First-principles data

HSE06 predicts that Mn substituting for Zn (Mn$_\text{Zn}$) in ZnO (charge +1, spin 2, about Cs symmetry, nucleus: Zn with 4 O at 1.95 to 2.00 Å, 3.28 Å from the atom with the most spin) (remark: the isotropic part lacks core polarization) has a principal ⁶⁷Zn hyperfine value (smallest in size) of 0.96 MHz, a principal ⁶⁷Zn hyperfine value (middle in size) of 1.08 MHz and a principal ⁶⁷Zn hyperfine value (largest in size) of 1.56 MHz. HSE06 predicts that a Ge–Zn defect pair (Ge$_\text{Si}$–Zn$_\text{Si}$) in Si (charge 0, spin 1, about Cs symmetry, nucleus: Zn with 3 Si at 2.33 to 2.44 Å and 1 Ge at 2.50 Å, part of the defect, 2.5 Å from the atom with the most spin) (remark: the ground state is unsure; the isotropic part lacks core polarization) has a principal ⁶⁷Zn hyperfine value (smallest in size) of -12.3 MHz, a principal ⁶⁷Zn hyperfine value (middle in size) of -13.2 MHz and a principal ⁶⁷Zn hyperfine value (largest in size) of -28.0 MHz. HSE06 gives an interstitial N atom (N$_\text{i}$) in InGaZnO$_{4}$ in P2/m, no. 10 (Ga and Zn ordered in rows, charge +2, spin 1/2, about Cs symmetry, nucleus: Zn with 3 O at 1.94 to 1.96 Å, 2.99 Å from the atom with the most spin, mean of 2 alike) (remark: the isotropic part lacks core polarization) a principal ⁶⁷Zn hyperfine value (smallest in size) of 5.08 MHz, a principal ⁶⁷Zn hyperfine value (middle in size) of 5.20 MHz and a principal ⁶⁷Zn hyperfine value (largest in size) of 6.65 MHz.